Calculated properties

HSE predicts that the (110) surface of Nb3Ir4Zn (space group P4/mmm) (8.1 Å film) has a D(E) averaged from about 0.2 eV below to about 0.2 eV above EF of 0.677 states/eV per atom. OFR2 predicts that Nb3Ni2 (space group I4/mmm) has a D(E) averaged from about 0.2 eV below to about 0.2 eV above EF of 0.937 states/eV per atom. GGA-PBEsol gives the (100) surface of LaNb2Al4 (space group I4/mmm) (7.0 Å thick film) a D(E) averaged from about 0.2 eV below to about 0.2 eV above EF of 0.801 states/eV per atom. AM05 gives the (110) surface of AgCu5 (space group Amm2) (4.4 Å thick film) a D(E) averaged from about 0.2 eV below to about 0.2 eV above EF of 0.269 states/eV per atom. GGA-PBEsol predicts that a slab model of the (001) surface of Au5Cu4 (thickness ~7 Å, Li replacing the outermost Au atoms) (remark: doubtful) has a D(E) averaged from about 0.2 eV below to about 0.2 eV above EF of 0.297 states/eV per atom. GGA-PBEsol gives Ta8Cr (space group I4/mmm) a D(E) averaged from about 0.2 eV below to about 0.2 eV above EF of 1.260 states/eV per atom, a GH of 68.77 GPa, a VRH-averaged elastic modulus E of 186.1 GPa, an elastic constant C11 of 306.2 GPa, an elastic constant C12 of 162.0 GPa and an elastic constant C13 of 163.2 GPa. vdW-DF-cx predicts that La2PdCu (space group Amm2) has a D(E) averaged from about 0.2 eV below to about 0.2 eV above EF of 1.022 states/eV per atom and an average band velocity magnitude at EF of 3.146 10⁵ m/s. DFT-LDA gives the (11-20) surface of YIr2O6 (space group P-31m) (5.2 Å thick film) (remark: not the ground state) a D(E) averaged from about 0.2 eV below to about 0.2 eV above EF of 0.980 states/eV per atom and a largest local spin magnetic moment μ_spin of 0.000 Bohr magnetons. r²SCAN predicts that RhNiAl2 (space group Fm-3m) has a D(E) averaged from about 0.2 eV below to about 0.2 eV above EF of 0.587 states/eV per atom and an average band velocity magnitude at EF of 4.993 10⁵ m/s. GGA-PBEsol gives a slab model of the (010) surface of La3In2 (film thickness ~7 Å) a D(E) averaged from about 0.2 eV below to about 0.2 eV above EF of 1.254 states/eV per atom. r²SCAN+SOC gives the (100) surface of Ir8Rh (space group I4/mmm) (16.2 Å thick film) a D(E) averaged from about 0.2 eV below to about 0.2 eV above EF of 1.100 states/eV per atom. r²SCAN+rVV10 predicts that the (110) surface of BaPdIn (space group C2/m) (8.8 Å thick film) has a D(E) averaged from about 0.2 eV below to about 0.2 eV above EF of 0.641 states/eV per atom. TM gives the (10-11) surface of La2Pd6Sn (space group P-3m1) (7.7 Å thick film) a D(E) averaged from about 0.2 eV below to about 0.2 eV above EF of 0.446 states/eV per atom. HSE gives the (100) surface of PtNi2Cu5 (space group I4/mmm) (9.0 Å thick film) (remark: doubtful) a D(E) averaged from about 0.2 eV below to about 0.2 eV above EF of 0.300 states/eV per atom. HSE predicts that a slab model of the (110) surface of MnPtCuAl (thickness ~11 Å, Ga replacing the outermost Al atoms) has a D(E) averaged from about 0.2 eV below to about 0.2 eV above EF of 0.323 states/eV per atom, a spin polarization ratio near the Fermi energy of -14.90 % and a largest local spin magnetic moment μ_spin of 4.422 Bohr magnetons. r²SCAN-L predicts that Co2PtSi2 (space group P4/mbm) has a D(E) averaged from about 0.2 eV below to about 0.2 eV above EF of 0.586 states/eV per atom. r²SCAN+rVV10 predicts that the (110) surface of Ti3Pd2 (space group P4/mmm) (8.0 Å thick film) has a D(E) averaged from about 0.2 eV below to about 0.2 eV above EF of 0.956 states/eV per atom, a spin polarization ratio near the Fermi energy of 16.81 % and a largest local spin magnetic moment μ_spin of 1.364 Bohr magnetons. r²SCAN gives Nb5Pd2 (space group I4/mmm) a D(E) averaged from about 0.2 eV below to about 0.2 eV above EF of 0.862 states/eV per atom. MS1 predicts that the (100) surface of CaLa5Au6 (space group Immm) (7.9 Å film) has a D(E) averaged from about 0.2 eV below to about 0.2 eV above EF of 0.748 states/eV per atom. DFT-LDA predicts that the (100) surface of Pd3Au (space group I4/mmm) (9.8 Å film) has a D(E) averaged from about 0.2 eV below to about 0.2 eV above EF of 1.661 states/eV per atom. HSE predicts that the (001) surface of Mg5MnPt6 (space group Immm) (6.2 Å thick film) (remark: doubtful) has a D(E) averaged from about 0.2 eV below to about 0.2 eV above EF of 0.361 states/eV per atom. r²SCAN predicts that the (101) surface of TaW4Mo5 (space group P4/mmm) (12.4 Å thick film) (remark: doubtful) has a D(E) averaged from about 0.2 eV below to about 0.2 eV above EF of 0.646 states/eV per atom. HSE gives NbNi3 (space group P6_3/mmc) a D(E) averaged from about 0.2 eV below to about 0.2 eV above EF of 0.377 states/eV per atom. BLYP predicts that the (110) surface of Ni2CuSb (space group Fm-3m) (4.2 Å film) has a D(E) averaged from about 0.2 eV below to about 0.2 eV above EF of 1.092 states/eV per atom. N12 gives the (101) surface of Sc3Pd2 (space group P4/mmm) (12.8 Å thick film) a D(E) averaged from about 0.2 eV below to about 0.2 eV above EF of 1.084 states/eV per atom. HSE predicts that the (11-20) surface of RuRhCoAl (space group P3m1) (6.8 Å thick film) has a D(E) averaged from about 0.2 eV below to about 0.2 eV above EF of 0.342 states/eV per atom, a spin polarization ratio near the Fermi energy of 5.48 % and a largest local spin magnetic moment μ_spin of 2.348 Bohr magnetons. r²SCAN+SOC predicts that the (100) surface of HfZrCN (space group I-4m2) (6.9 Å film) (remark: doubtful) has a D(E) averaged from about 0.2 eV below to about 0.2 eV above EF of 0.265 states/eV per atom. PBEsol+D3 predicts that the (010) surface of Cu5Zn6 (space group Immm) (9.4 Å thick film) (remark: doubtful) has a D(E) averaged from about 0.2 eV below to about 0.2 eV above EF of 0.299 states/eV per atom. WC gives the (0001) surface of InSn3 (space group P6_3/mmc) (8.2 Å thick film) (remark: doubtful) a D(E) averaged from about 0.2 eV below to about 0.2 eV above EF of 0.691 states/eV per atom. r²SCAN+SOC predicts that the (110) surface of Ru2AuAl3 (space group P4/mmm) (4.3 Å film) has a D(E) averaged from about 0.2 eV below to about 0.2 eV above EF of 0.733 states/eV per atom. HISS predicts that the (101) surface of CaPd4In2 (space group I4/mcm) (11.6 Å thick film) has a D(E) averaged from about 0.2 eV below to about 0.2 eV above EF of 0.339 states/eV per atom. HSE predicts that the (10-11) surface of Ru4Ir (space group R-3m) (9.2 Å film) has a D(E) averaged from about 0.2 eV below to about 0.2 eV above EF of 0.975 states/eV per atom.